Zr₂Ru₆B (space group Fm3̄m, cubic), (111) slab | PBEsol | E_surf: 2.71 J/m^2
BN (space group P6₃mc, hexagonal) | r2SCAN | calculated density: 1.83 g cm⁻³ | energy relative to the most stable decomposition products: 231 meV/atom | E_coh: 6.64 eV/atom [experimental value: BN (cubic (borazon), F-43m): density = 3.45 g/cm³ (single crystal); BN (phase not stated): cohesive energy = 6.68 eV per atom (bulk 3D crystal)]
DyScS3 (space group Pnma) | r2SCANh | calculated density: 4.76 g cm⁻³ | energy relative to the most stable decomposition products: 3 meV/atom
GaTeCl (space group Pnnm, orthorhombic) | HSE06+D3 | computed smallest direct band-gap energy Eg,dir: 3.17 eV | calculated density: 4.65 g cm⁻³ | energy relative to the most stable decomposition products: -44 meV/atom [experimental value: GaTeCl (phase not stated): density = 4.17 g/cm³]
As₄S₆ (space group Fd3̄m, cubic) | r2SCAN+rVV10 | compression modulus: 6 GPa [experimental value: As4S6 (amorphous): bulk modulus = 13 GPa (adiabatic)]
FeMoO₃ (space group C2/m, monoclinic) | r2SCAN+U | compression modulus: 159 GPa
Ca₃GaO (space group Pm3̄m, cubic) | r2SCAN | mean atomic volume: 21.7 Å³/atom
InWO₄ (space group Pnma, orthorhombic), element: O | r2SCAN, initial state alone | average O 1s binding energy in the initial-state approximation: 527.78 eV | range of initial-state O 1s binding energies across sites: 0.18 eV
Cu₂BeO₃ (space group Pmmn, orthorhombic) | r2SCAN+U+rVV10 | lowest optical phonon frequency: 112 cm⁻¹
DyInI₃Br (space group P2₁/c, monoclinic) | r2SCAN+rVV10 | shear modulus of elasticity: 7 GPa | E: 17 GPa
CaLa(O₂)₂F (space group Cm, monoclinic) | HSE06 | computed bandgap: 5.51 eV
NaTlTe2 (space group I-42d) | r2SCAN+rVV10 | mean atomic volume: 38.7 Å³/atom